Computed values

## cubic Al (Fm-3m), He at a vacancy trap site, He coordinated by 12 Al
r²SCAN results
energy quantum of the softest of the three localised helium vibrations with the host held fixed: 47 meV
second-lowest of the three local vibrational mode energies of He (host atoms fixed): 47 meV
highest of the three localised-mode energies of helium (frozen host): 47 meV

## hexagonal CW (P-6m2), He at an interstitial site, ground-state configuration, He adjacent to 3 W and 6 C
r²SCAN results
energy quantum of the softest of the three localised helium vibrations with the host held fixed: 32 meV
second-lowest of the three local vibrational mode energies of He (host atoms fixed): 117 meV
highest of the three localised-mode energies of helium (frozen host): 117 meV

## tetragonal AlTi (P4/mmm), helium trapped by the aluminum vacancy, He coordination: 5 Ti + 7 Al, one Ti relocated (Ti site → Al site)
r²SCAN results
remark: run without spin, though r2SCAN would give the crystal moments
energy quantum of the softest of the three localised helium vibrations with the host held fixed: 34 meV
second-lowest of the three local vibrational mode energies of He (host atoms fixed): 41 meV
highest of the three localised-mode energies of helium (frozen host): 49 meV

## tetragonal Al3Nb (I4/mmm), He at an interstitial site, most favorable position, He 5-fold coordinated by Al
r²SCAN results
energy quantum of the softest of the three localised helium vibrations with the host held fixed: 69 meV
second-lowest of the three local vibrational mode energies of He (host atoms fixed): 69 meV
highest of the three localised-mode energies of helium (frozen host): 82 meV